Simulation summary

At the rev-vdW-DF2 level, the band of the symmetric C-H stretch of CH3 bonded to N (2 modes per cell) at the reacting site after the step SiMe3(NMe2) → SiMe3* + NMe2* on bare AlN(10-10) (0.9 nm² cell) (remark: the product may have lower forms) shows an intensity-weighted harmonic frequency ΣI_iω_i/ΣI_i of 2816 cm-1. At the rev-vdW-DF2 level, the band of the in-plane vibration of H bonded to three Ru (the higher in wavenumber of 2 such; one mode per cell) at the reacting site after the step NH3 → NH2* + H* (NH3 dissociates at a bond to H) on bare Ru(0001) (1.0 nm² cell) (remark: such values missed their lab check in r2SCAN+rVV10; the product may have lower forms) shows a harm. freq. of 823 cm-1. At the r2SCAN+rVV10 level, the band of the antisymmetric N-H stretch of NH2 bonded to Si (4 modes per cell) at the reacting site after the step N-H* + HfCl4 → N-HfCl3* + HCl on NH2-terminated α-cristobalite SiO2(101) (4.9 NH2/nm²) (1.6 nm² cell) (remark: such values missed their lab check in r2SCAN+rVV10; one of several forms of this termination; the product may have lower forms) shows an intensity-weighted harmonic frequency ΣI_iω_i/ΣI_i of 3575 cm-1, a ν_anh (Morse estimate) of 3417 cm-1 and a harmonic wavenumber after deuteration (H → D) of 2632 cm-1. According to ωB97X-D3(BJ), gaseous TaOCl⁻ (doublet, anion of: chlorooxotantalum) has a vibrational wavenumber in the harmonic approximation (mode 1 out of 3, lowest first) of 103 cm-1, a vibrational wavenumber in the harmonic approximation (mode 2 out of 3, lowest first) of 312 cm-1 and a vibrational wavenumber in the harmonic approximation (mode 3 out of 3, lowest first) of 967 cm-1. At the DFT-r2SCAN level, the F_i defect in zincblende Si0.5Ge0.5 (an ordered alloy, charge -1, C3v symmetry, local vibrational mode: the 3rd highest of 3, 2-fold degenerate, in a phonon gap) (remark: its lab check passed, but had no case like this; the cell may be too small; may depend on the cell's size and k-points) shows a harm. freq. of 262 cm-1. At the ωB97X-D3(BJ) level, gaseous GaF2Cl⁻ (doublet, anion of: chlorodifluorogallium) shows a vibrational wavenumber in the harmonic approximation (mode 1 out of 6, lowest first) of 135 cm-1, a vibrational wavenumber in the harmonic approximation (mode 2 out of 6, lowest first) of 167 cm-1, a vibrational wavenumber in the harmonic approximation (mode 3 out of 6, lowest first) of 206 cm-1, a vibrational wavenumber in the harmonic approximation (mode 4 out of 6, lowest first) of 322 cm-1, a vibrational wavenumber in the harmonic approximation (mode 5 out of 6, lowest first) of 562 cm-1 and a vibrational wavenumber in the harmonic approximation (mode 6 out of 6, lowest first) of 568 cm-1. At the rev-vdW-DF2 level, the band of the bend of SiH bonded to three Si (4 modes per cell) at the reacting site after the step Si-H* + RuCp2 → Si-Ru(C5H5)* + CpH on (2×1)-reconstructed Si(100) surface with each dimer atom capped by a single H (1.2 nm² cell) (remark: the product may have lower forms) shows an intensity-weighted harmonic frequency ΣI_iω_i/ΣI_i of 604 cm-1. At the DFT-PBEsol level, the band of the antisymmetric C-H stretch of CH3 bonded to Si (6 modes per cell) at the reacting site after the step O-H* + SiMe3(NMe2) → O-SiMe3* + HNMe2 on OH-terminated 4H-SiC(0001) (one OH per surface Si atom) (1.0 nm² cell) (remark: an idealized termination; the product may have lower forms) shows an intensity-weighted harmonic frequency ΣI_iω_i/ΣI_i of 3043 cm-1. At the PBEsol at r2SCAN's lattice level, interstitial H in cubic Sc2O3 (Ia-3) (charge +1, C1 symmetry, local vibrational mode: the 3rd highest of 3, a bend or wag of H across its bond to O) shows a harm. freq. of 903 cm-1. According to r2SCAN+rVV10, the band of the bend of OH bonded to Ta (the highest in wavenumber of 3 such; one mode per cell) on amorphous Ta2O5 surface carrying 4.7 × 10¹⁴ OH/cm² (1.3 nm² cell) (remark: such values missed their lab check in r2SCAN+rVV10; one small patch, and a learned potential made the glass) has a harm. freq. of 860 cm-1 and a harmonic wavenumber after deuteration (H → D) of 624 cm-1. At the ωB97X-D3(BJ) level, gaseous PFCl (name: chlorofluorophosphorus) shows a vibrational wavenumber in the harmonic approximation (mode 1 out of 3, lowest first) of 282 cm-1, a vibrational wavenumber in the harmonic approximation (mode 2 out of 3, lowest first) of 556 cm-1 and a vibrational wavenumber in the harmonic approximation (mode 3 out of 3, lowest first) of 853 cm-1. At the r2SCAN+rVV10 level, the band of the O-H stretch of OH bonded to Hf (one mode per cell) at the reacting site before the step O-H* + WF6 → O-WF5* + HF on hydroxylated m-HfO2(-111) surface (OH coverage: 2.3 nm⁻² terminal, 2.3 nm⁻² bridging) (1.3 nm² cell) (remark: such values missed their lab check in r2SCAN+rVV10) shows a harm. freq. of 3809 cm-1, a ν_anh (Morse estimate) of 3623 cm-1 and a harmonic wavenumber after deuteration (H → D) of 2772 cm-1. According to HSE06 at r2SCAN's lattice, F on O's site next to interstitial H in α-Al2O3 (R-3c) (charge -2, C1 symmetry, local vibrational mode: the highest of 3, an asymmetric Al-H-Al stretch) (remark: rough, as the stretch pulls hard on its neighbours) has a harmonic wavenumber for a supercell of 80 lattice sites with single-k-point sampling of 2493 cm-1. At the PBEsol at r2SCAN's lattice level, C_O–C_O in ordered Hf0.5Zr0.5O2 (Pc, No. 7) (polar orthorhombic phase, Hf and Zr in alternate (001) planes, charge -2, at a 4-fold site of O and a 3-fold site of O, C1 symmetry, local vibrational mode: the 2nd highest of 2, an asymmetric Hf-C-Zr stretch) (remark: its lab check passed, but had no case like this; may lie within the host's longitudinal optical band) shows a harm. freq. of 776 cm-1. At the DFT-PBEsol level, the band of the bend of OH bonded to two Zr (the lower in wavenumber of 2 such; 2 modes per cell) at the reacting site before the step O-H* + HfCl4 → O-HfCl3* + HCl on (-111) facet of monoclinic ZrO2 hydroxylated to 4.5 bridging OH sites per nm² (1.3 nm² cell) (remark: such values missed their lab check in r2SCAN+rVV10) shows an intensity-weighted harmonic frequency ΣI_iω_i/ΣI_i of 702 cm-1. According to ωB97X-D3(BJ), gaseous AlCl(OH) (name: chloro(hydroxo)aluminium) has a vibrational wavenumber in the harmonic approximation (mode 1 out of 6, lowest first) of 193 cm-1, a vibrational wavenumber in the harmonic approximation (mode 2 out of 6, lowest first) of 338 cm-1, a vibrational wavenumber in the harmonic approximation (mode 3 out of 6, lowest first) of 504 cm-1, a vibrational wavenumber in the harmonic approximation (mode 4 out of 6, lowest first) of 611 cm-1, a vibrational wavenumber in the harmonic approximation (mode 5 out of 6, lowest first) of 854 cm-1 and a vibrational wavenumber in the harmonic approximation (mode 6 out of 6, lowest first) of 3956 cm-1. At the HSE06 at r2SCAN's lattice level, Al_Si–Si_N in beta-silicon nitride (charge +2, C1 symmetry, local vibrational mode: the 2nd highest of 3, mostly of atoms other than the defect's Al, in a phonon gap) (remark: its lab check passed, but had no case like this) shows a harm. freq. of 785 cm-1. According to DFT-r2SCAN, Si_In–H_i in bixbyite indium oxide (charge +2, C1 symmetry, local vibrational mode: the 6th highest of 7) (remark: its lab check passed, but had no case like this) has a harm. freq. of 749 cm-1 and a harmonic wavenumber for ²⁸Si → ³⁰Si isotopic substitution at the Si atom of the defect of 740 cm-1. At the ωB97X-D3(BJ) level, gaseous LaI3⁻ (doublet, anion of: lanthanum triiodide) shows a vibrational wavenumber in the harmonic approximation (mode 1 out of 6, lowest first) of 22 cm-1, a vibrational wavenumber in the harmonic approximation (mode 2 out of 6, lowest first) of 30 cm-1, a vibrational wavenumber in the harmonic approximation (mode 3 out of 6, lowest first) of 32 cm-1, a vibrational wavenumber in the harmonic approximation (mode 4 out of 6, lowest first) of 127 cm-1, a vibrational wavenumber in the harmonic approximation (mode 5 out of 6, lowest first) of 186 cm-1 and a vibrational wavenumber in the harmonic approximation (mode 6 out of 6, lowest first) of 186 cm-1. At the PBEsol at r2SCAN's lattice level, N_As–H_i in zincblende gallium arsenide (F-43m, No. 216) (charge +1, C3v symmetry, local vibrational mode: the highest of 4, mainly a stretch of N-H) shows a harmonic wavenumber for a supercell of 64 lattice sites with single-k-point sampling of 3231 cm-1. According to rev-vdW-DF2, the band of the N-H stretch of weakly hydrogen-bonded NH bonded to three Ga (6 modes per cell) on GaN(10-10), with one OH on each top Ga and one H on each top N (1.0 nm² cell) has an intensity-weighted harmonic frequency ΣI_iω_i/ΣI_i of 3232 cm-1. At the r2SCAN+rVV10 level, the band of the bend of CH bonded to three C (mixed with the motion of the slab's own bonds; 8 modes per cell) at the reacting site after the step C-H* + MoO2Cl2 → C-MoO2Cl* + HCl on H-terminated diamond(111) (one H per surface C atom) (0.9 nm² cell) (remark: the product may have lower forms) shows an intensity-weighted harmonic frequency ΣI_iω_i/ΣI_i of 1293 cm-1 and a harmonic wavenumber after deuteration (H → D) of 1084 cm-1. According to ωB97X-D3(BJ), gaseous RuCl2⁺ (quartet, cation of: ruthenium dichloride) has a vibrational wavenumber in the harmonic approximation (mode 1 out of 3, lowest first) of 110 cm-1, a vibrational wavenumber in the harmonic approximation (mode 2 out of 3, lowest first) of 481 cm-1 and a vibrational wavenumber in the harmonic approximation (mode 3 out of 3, lowest first) of 496 cm-1. According to ωB97X-D3(BJ), gaseous PBr2⁻ (singlet, anion of: phosphorus dibromide) has a vibrational wavenumber in the harmonic approximation (mode 1 out of 3, lowest first) of 111 cm-1, a vibrational wavenumber in the harmonic approximation (mode 2 out of 3, lowest first) of 345 cm-1 and a vibrational wavenumber in the harmonic approximation (mode 3 out of 3, lowest first) of 367 cm-1. According to ωB97X-D3(BJ), gaseous PdCl2⁺ (quartet, cation of: palladium dichloride) has a vibrational wavenumber in the harmonic approximation (mode 1 out of 4, lowest first) of 75 cm-1, a vibrational wavenumber in the harmonic approximation (mode 2 out of 4, lowest first) of 75 cm-1, a vibrational wavenumber in the harmonic approximation (mode 3 out of 4, lowest first) of 291 cm-1 and a vibrational wavenumber in the harmonic approximation (mode 4 out of 4, lowest first) of 357 cm-1. According to ωB97X-D3(BJ), gaseous MoH2Cl⁺ (quintet, rearranged, cation of: chlorodihydridomolybdenum) has a vibrational wavenumber in the harmonic approximation (mode 1 out of 6, lowest first) of 138 cm-1, a vibrational wavenumber in the harmonic approximation (mode 2 out of 6, lowest first) of 201 cm-1, a vibrational wavenumber in the harmonic approximation (mode 3 out of 6, lowest first) of 462 cm-1, a vibrational wavenumber in the harmonic approximation (mode 4 out of 6, lowest first) of 783 cm-1, a vibrational wavenumber in the harmonic approximation (mode 5 out of 6, lowest first) of 1157 cm-1 and a vibrational wavenumber in the harmonic approximation (mode 6 out of 6, lowest first) of 3889 cm-1.